Computed values

According to r²SCAN, $\mathrm{Tl_{In}}$ (site 2 of 3) in Ba$_{2}$Pd$_{3}$AgIn$_{4}$ (#21) (1 in 12) has a cell length a of 6.938 angstrom, a cell parameter along the b axis of 6.950 angstrom, a unit-cell parameter c of 10.51 angstrom, an average distance from the impurity site to the 4 nearest atoms of 2.819 angstrom and a relative change in volume per atom of 0.373 %.